Calculated properties

PBEsol predicts that Li₄I₃Cl in Pm3̄m, #221 has a bulk modulus B of 25 GPa.
PBE predicts that InGaS₃ in Cm, #8 has a hole eff. mass (directional harmonic avg.) of 1.116 m_0.
PBEsol predicts that Fe₅Co in Cmmm, #65 has a magnetization M of 2.25 μB/atom.
PBEsol gives the (110) face of rock-salt KF (15.0 Å thick) a mean nearest-neighbor separation of 2.592 angstrom, a slab thickness between the outermost nuclei of 12.97 angstrom and a closest atom–atom distance of 2.546 angstrom.
PBE predicts that Bi substituting for Se in Cd₃SeTe₂ in Cm, #8 (1 in every 5 substituted) has a cell parameter a of 8.005 angstrom, a length of lattice vector b of 13.77 angstrom, a unit-cell edge length c of 4.627 angstrom, a mean distance between the dopant and its 4 nearest neighbours of 2.872 angstrom and a relative change in mean atomic volume of 1.723 %.
PBE+rVV10L gives NaAg2Cu3Cl6 in P31m (remark: doubtful: it includes the strain energy of another functional's geometry) a mixing enthalpy with respect to P3m1 AgCuCl₂ and P3m1 NaCuCl₂ of -3.593 meV atom⁻¹.
PBEsol gives a neutral In vacancy in CuPt-ordered InGaAs2 in R3m (28-atom cell) an average outward movement of the atoms coordinating the defect site of -0.436 angstrom and a largest displacement magnitude among host-lattice atoms of 0.521 angstrom.
LDA predicts that a two-dimensional (2D) nanosheet of Bi₂Te₂S in R3m, #160 (1-layer) has a hole eff. mass (directional harmonic avg.) of 0.686 m_0.
PBE gives the (112̄0) face of In₂PAs in R3m, #160 (4.3 Å thick) an E_vac − E_CBM of 3.57 eV.
rVV10 gives WMoTe₄ in P6̄m2, #187 a calculated bandgap energy of 0.73 eV.
r2SCAN+D3(BJ)-ATM gives N substituting for O (site 3 of 6) in CuZnO₂ in P3m1, #156 (1 in every 18 substituted) a density of states N(E) averaged over approximately E_F ± 0.4 eV of 0.723 states/eV per atom.
LDA gives Hg₄Te₃Se in P4̄3m, #215 (remark: doubtful) an arithmetic mean of the Voigt and Reuss shear moduli of 11.09 GPa, a VRH Young's modulus of 30.93 GPa, a polycrystalline Poisson's ratio ν (Hill average) of 0.394, a longitudinal sound speed in the polycrystalline material of 2.803 km s⁻¹, an isotropic aggregate V_S of 1.171 km s⁻¹ and a Debye temperature from elastic constants of 123.7 K.
LDA gives the (112̄0) face of In₃PAs₂ in P3m1, #156 (8.6 Å thick) (remark: doubtful: it includes the strain energy of another functional's geometry) a specific surface energy of 0.65 J m⁻².
PBEsol predicts that a neutral N interstitial in HfZrTiN₃ in P3m1, #156 (24-atom supercell at +1.5% (0001) epitaxial strain) has a density of states N(E) averaged over approximately E_F ± 0.4 eV of 0.322 states/eV per atom.
r2SCAN+D3(BJ) predicts that the neutral H interstitial in HfTa₄C₅ in C2/m, #12 (30 atoms per supercell, pure elements as reference) (remark: doubtful: it includes the strain energy of another functional's geometry) has a defect formation enthalpy ΔH_f of 1.95 eV.
PBE predicts that Ge4Bi3SbTe10 in Pm has a crystallographic density D_x of 6.331 g/cm^3, a mean nearest-neighbor separation of 2.871 angstrom, a cell parameter a of 9.837 angstrom, a length of lattice vector b of 6.077 angstrom, a unit-cell edge length c of 10.16 angstrom and a conventional-cell β of 91.93 degrees.